crystal & space group & case & method & remark & result & lab value \\
\hline
Ti2Ni-type Hf$_2$Co & - & - & r2SCAN meta-GGA & - & bulk modulus B$_0$ 142 GPa & - \\
SrCaTb$_2$Co$_2$Ru$_2$Si$_4$ & P222$_1$ & - & r2SCAN meta-GGA & 4f moments left out & magnetic moment per atom 0.05 μ_B/atom & - \\
Mg$_8$IrAu$_7$Sn$_8$ & F$\bar{4}$3m & - & r2SCAN meta-GGA & - & theoretical band gap 0.00 eV & - \\
YTaSb$_2$O$_7$ & C222$_1$ & - & HSE06 hybrid DFT & - & theoretical band gap 3.23 eV & - \\
GaClF$_2$ & P2$_1$/c & - & r²SCAN+rVV10 & - & enthalpy of formation -2.37 eV atom⁻¹ & - \\
Sc2ON2H2 & P-3m1 & - & GW (G₀W₀@r²SCAN) & - & theoretical band gap 4.77 eV & - \\
Bi(HSeO3)(SeO3) & Cmc21 & - & r²SCAN+D4 & - & enthalpy of formation -0.99 eV atom⁻¹ & - \\
zinc blende CdSe & F$\bar{4}$3m & - & HSEsol & - & theoretical band gap 1.41 eV & band gap = 1.71 eV (zinc blende) \\
Ba$_{16}$SrCu$_8$Te$_7$O$_{48}$ & P4/mmm & - & r²SCAN+U & - & bulk modulus B$_0$ 109 GPa & - \\
ScAu$_2$Al & P6$_3$/mmc & - & r2SCAN meta-GGA & - & modulus of rigidity (G) 57 GPa; Young's modulus (Y) 148 GPa & - \\
Sc2Sn3Br12 & P21/m & - & r²SCAN+rVV10 & - & enthalpy of formation -1.32 eV atom⁻¹ & - \\
TiRuCl$_6$ & Fdd2 & - & r²SCAN+U & - & cell volume per atom 22.0 Å^3/atom & - \\
Zr$_2$BN & Cmcm & - & r2SCAN meta-GGA & - & modulus of rigidity (G) 130 GPa; Young's modulus (Y) 322 GPa & - \\
HfTiIr2 & P4/mmm & - & r2SCAN meta-GGA & - & cell volume per atom 16.1 Å^3/atom & - \\
PbZn6Ga8Se20 & I-4 & - & HSE06 hybrid DFT & - & theoretical smallest valence-to-conduction band separation at the same k-point 1.29 eV & - \\
NaBiS$_2$ & Fd$\bar{3}$m & - & r²SCAN+rVV10 & - & volumetric mass density 5.26 g/cm^3; energy relative to competing phases -96 meV per atom; cohesive energy 3.34 eV atom⁻¹ & - \\
ScTi6TaN8 & Fm-3m & - & revTPSS & - & magnetic moment per atom 0.00 μ_B/atom & - \\
Ti$_{16}$N$_{17}$ & P$\bar{6}$m2 & - & r2SCAN meta-GGA & - & enthalpy of formation -1.83 eV atom⁻¹ & - \\
Ba$_5$La$_3$Sb$_6$ & Pc & - & r²SCAN+rVV10 & - & bulk modulus B$_0$ 38 GPa & - \\
ordered Mg$_{0.75}$Hg$_{0.25}$Se & I$\bar{4}$2m & - & r²SCAN+rVV10 & - & volumetric mass density 4.59 g/cm^3; energy relative to competing phases 27 meV per atom; cohesive energy 3.26 eV atom⁻¹ & - \\
Hf$_2$Zr$_2$Si$_7$P & C2/m & - & r2SCAN meta-GGA & - & enthalpy of formation -0.63 eV atom⁻¹ & - \\
KBa$_2$PCl$_2$ & P$\bar{3}$m1 & (01$\bar{1}$2)-oriented surface & band alignment in G0W0 (on r²SCAN's bands) & - & ionization energy (G0W0) 3.93 eV; G0W0 electron affinity of the most stable surface 1.23 eV & - \\
Ti4CuAu3 & Pmmn & - & r2SCAN meta-GGA & - & modulus of rigidity (G) 51 GPa; Young's modulus (Y) 136 GPa & - \\
Li$_2$PbO$_2$ & I4/mmm & - & r2SCAN meta-GGA & - & volumetric mass density 7.54 g/cm^3; energy relative to competing phases 179 meV per atom; cohesive energy 3.82 eV atom⁻¹ & - \\
TiV$_4$MoO$_9$ & P3 & - & HSE06 hybrid DFT & - & enthalpy of formation -2.65 eV atom⁻¹ & - \\
NiPt$_3$Si$_4$ & Pmn2$_1$ & (211)-oriented surface, ISPIN = 1 & r2SCAN meta-GGA & - & γ$_{surf}$ 1.45 J/m2 & - \\
CaCu5-type YCu$_5$ & P6/mmm & (0001)-oriented surface & r2SCAN meta-GGA & - & γ$_{surf}$ 1.57 J/m2 & - \\
Li$_2$MgNi & F$\bar{4}$3m & - & r2SCAN meta-GGA & - & cell volume per atom 14.8 Å^3/atom & - \\
ordered Hf$_{0.5}$Zr$_{0.5}$O$_2$ & Cmmm & (100)-oriented surface & r2SCAN meta-GGA & - & ionisation energy 7.42 eV & - \\
SrMg2Ge2 & I4/mmm & pair: Ge Mg & PET-MAD, in a cluster expansion on structures that the potential relaxed and DFT didn't & or higher & order–disorder temperature T$_{OD}$ from a cluster expansion (CE) of ML-potential energies 4000 K; complete disordering temperature (MLIP-based cluster expansion) 4000 K & - \\
B27 TiSi & - & - & r²SCAN with the RPA's correction & - & RPA-corrected average energy of a set of vacancies 2.21 eV & - \\
PbSnS2 & Pm & - & vdW-DF3-opt2 & - & cell volume per atom 25.1 Å^3/atom & - \\